When thermal ALD of Rh on Rh(111) from Rh(CH2CHCHCH2)Cp, then H2O2 (doses: 10 Pa for 2 s then 100 Pa for 10 s, with 5 s purges) is calculated with a mean-field microkinetic model on r2SCAN+rVV10//rev-vdW-DF2 (worse than guessing on published processes) (remark: this model missed its lab check; depends on steps whose barriers are unknown; the precursor already loosens a ligand as it lands; the model has no sink for the precursor's carbon, so any that stays limits growth; no sign that the precursor is stable; the slab's lower magnetic state isn't used), the high-temperature end of the ALD window for a scan from 50 to 400 °C is 400 °C.

We ran a mean-field microkinetic model on optB88-vdW//rev-vdW-DF2 (worse than guessing on published processes) on thermal ALD of Ir on Ir(111) from Ir(MeCp)(cod), then O3, then H2 (doses: 10 Pa for 2 s then 100 Pa for 10 s then 100 Pa for 10 s, with 5 s purges, cod: 1,5-cyclooctadiene) (remark: this model missed its lab check; the model has no sink for the precursor's carbon, so any that stays limits growth; no sign that the precursor is stable; near this end, the outcome rests on a by-product's vapour pressure, which is very unsure; near this end, etching may be this functional's error) and found that its high-temperature end of the ALD window for a scan from 50 to 400 °C is 375 °C.